First-principles data

ZrNi4Ga (F-43m, cubic) was studied in PBEsol, where its Poisson's ratio (Hill) equals 0.343, its vL (polycrystal) equals 5.684 km s⁻¹, its S-wave velocity of the polycrystalline material equals 2.778 km s⁻¹ and its elastic-constant Debye temperature TD equals 399.6 K.